{"compound": "SnPbSSe", "space_group": "P2/m", "system": "-0.5% strain applied along the [100] axis", "method": "PET-OMat-S (machine-learned potential)", "lowest optical phonon at the zone centre (negative if imaginary) [cm⁻¹]": -65.55}